Calculations on Ca$_{2}$MgO$_{3}$ [Immm] with r2SCAN yield a volume per atom of 12.3 Å^3/atom.
With r2SCAN, we obtain for Rh3ZnGa2 [P4/mmm] a volume per atom of 13.4 Å^3/atom.